DFT results

crystal; symmetry; theory; formation enthalpy [eV/atom]; measured
cadmium manganese telluride (Cd₃MnTe₄); No. 121; r²SCAN+rVV10; -0.52; -
manganese ruthenium oxide (MnRuO₄); No. 109; r²SCAN+U; -1.56; -
Ba2ReO4; I4/mmm; r2SCAN; -2.49; -
LiF; Fm-3m; HSE06; -3.06; formation enthalpy -611.7 kJ/mol, or -3.17 eV/atom (298 K)
V2MoO8; Pmmn; r²SCAN+rVV10; -2.32; -
Hg₃Te₂Br₂; No. 155; optB86b-vdW; -0.27; -
Na2BrCl3; R-3m; r2SCAN; -1.41; -
titanium vanadium antimonide (TiVSb); No. 129; r2SCAN; -0.40; -